Within r²SCAN+rVV10, trigonal HfSe2(0001) with a chalcopyrite AgInTe2(001) overlayer is found to have an interface separation energy of 0.14 J m-2, a closest atomic contact across the interface of 3.59 Å and an interfacial dipole of -0.04 eV.

cubic TiC(100) with a cubic NdSe(100) overlayer was studied in r²SCAN+rVV10, where its interface separation energy equals 1.30 J m-2, its closest atomic contact across the interface equals 2.75 Å and its contact potential equals -2.07 eV.

Within r²SCAN with HSE06 band edges, a LaGe contact to InAlP2(110) (remark: this method failed its lab check) is found to have an electron injection barrier of 0.88 eV and a hole injection barrier of 1.35 eV.

Within r²SCAN with HSE06 band edges, V2Ga5 on ZnO(10-10) (remark: this method failed its lab check) is found to have an electron injection barrier of -0.38 eV and a hole injection barrier of 2.88 eV.